Computed values

With GGA-PBE, we obtain for CsBa₂AsBr₂ (P6̄m2) (-1.5% biaxial strain in the (0001) plane) a lowest optical phonon at the zone centre (negative if imaginary) of 29.59 cm⁻¹.

Calculations on RhNiAl₂ (P4/mmm) (at 3 GPa) with GGA-PBE yield a lowest optical phonon at the zone centre (negative if imaginary) of 151.0 cm⁻¹.

Calculations on BaCu₃Ga₄ (P4/mmm) with PET-OMat-S (machine-learned potential) yield a lowest optical phonon at the zone centre (negative if imaginary) of 66.58 cm⁻¹.

Calculations on BN (P-6m2) (at 1 GPa) with GFN1-xTB (tight binding) yield a lowest optical phonon at the zone centre (negative if imaginary) of 18.22 cm⁻¹.

Calculations on YSc₂N₃ (Immm) (+0.5% uniaxial strain along [100]) with r²SCAN yield a lowest optical phonon at the zone centre (negative if imaginary) of 151.3 cm⁻¹.

Calculations on Tl₃BrI₂ (P4/mmm) with LDA yield a lowest optical phonon at the zone centre (negative if imaginary) of 17.13 cm⁻¹.

With r²SCAN+rVV10, we obtain for FeCl₂ (ferrous chloride) (R3̄m) a lowest optical phonon at the zone centre (negative if imaginary) of 159.2 cm⁻¹.

Calculations on Ca2PbMnO6 (I4/m) with PET-OMat-S (machine-learned potential) yield a lowest optical phonon at the zone centre (negative if imaginary) of -164.8 cm⁻¹.

With SevenNet-0 (machine-learned potential), we obtain for GeSi₂N₄ (Imma) (+1.6% biaxial strain in the (001) plane, other dimensions held) a lowest optical phonon at the zone centre (negative if imaginary) of 153.0 cm⁻¹.

With PBE+D3(BJ), we obtain for HfSSe (P2/m) a lowest optical phonon at the zone centre (negative if imaginary) of 58.84 cm⁻¹.

Calculations on Ge₆SnSe₇ (I4/mmm) with PET-OMat-S (machine-learned potential) yield a lowest optical phonon at the zone centre (negative if imaginary) of -102.7 cm⁻¹.

With r²SCAN, we obtain for MgGeNP (P3m1) a lowest optical phonon at the zone centre (negative if imaginary) of 144.4 cm⁻¹.

Calculations on Ca₂AuAs (Fm3̄m) with r²SCAN yield a lowest optical phonon at the zone centre (negative if imaginary) of 68.53 cm⁻¹.

Calculations on Mn6CdGaC2 (P4/mmm) with SevenNet-0 (machine-learned potential) yield a lowest optical phonon at the zone centre (negative if imaginary) of 59.89 cm⁻¹.

Calculations on BaHfO₂S (P4/mmm) with CHGNet 0.3.0 (machine-learned potential) yield a lowest optical phonon at the zone centre (negative if imaginary) of -95.51 cm⁻¹.

With GGA-PBEsol, we obtain for SiO2 (P6222) (+1.5% biaxial strain in the (0001) plane) a lowest optical phonon at the zone centre (negative if imaginary) of -35.65 cm⁻¹.

Calculations on In4TeSeS2 (P3m1) with PET-MAD-S 1.6+D3(BJ) (machine-learned potential) yield a lowest optical phonon at the zone centre (negative if imaginary) of 19.45 cm⁻¹.

Calculations on a freestanding sheet of PbO (lead(II) oxide) (+0.5% biaxial strain in its plane) with AM05 yield a lowest optical phonon at the zone centre (negative if imaginary) of 78.44 cm⁻¹.

With MACE-MPA-0 (machine-learned potential), we obtain for In2GaAlO6 (Cm) a lowest optical phonon at the zone centre (negative if imaginary) of -72.03 cm⁻¹.

With GGA-PBEsol, we obtain for a freestanding sheet of InS (indium monosulfide) a lowest optical phonon at the zone centre (negative if imaginary) of 42.15 cm⁻¹.

Calculations on Nb₂CIn MAX phase (P6₃/mmc) with GGA-PBEsol yield a lowest optical phonon at the zone centre (negative if imaginary) of 68.26 cm⁻¹.

Calculations on ZrBeSi (P6₃/mmc) with PET-MAD-S 1.6 (machine-learned potential) yield a lowest optical phonon at the zone centre (negative if imaginary) of 181.7 cm⁻¹.

Calculations on Al₂PAs (Pmn2₁) with r²SCAN+D3(BJ)-ATM yield a lowest optical phonon at the zone centre (negative if imaginary) of 96.96 cm⁻¹, a mean electronic relative permittivity of 7.746 and a long-wavelength refractive index (mean over directions) of 2.783.

Calculations on SnSiO4 (Cmmm) (-3% biaxial strain in the (100) plane) with rigid-ion Morse (force field) yield a lowest optical phonon at the zone centre (negative if imaginary) of -39.05 cm⁻¹.